First-principles data

Calculations on the gas-phase ion-pair formation e⁻ + TiCl3(SMe) → TiCl3⁻ + SMe⁺ (rearranged) + e⁻ with r2SCAN-D4//ωB97X-D3(BJ) (remark: not checked against measurements) yield a minimum energy thermochemically required for the reaction at 0 K of 9.05 eV. With HSE06 on r2SCAN geometries, we obtain for a Zn atom (bonded to 4 O at 1.92 to 1.95 Å) in non-crystalline Ga-Zn oxide of metal composition Ga:Zn = 5:1 (defect-free quenched configuration #8) (remark: such values missed their lab check; a learned potential made the glass) a ⁶⁷Zn quadrupolar coupling constant C_Q of 13.2 MHz.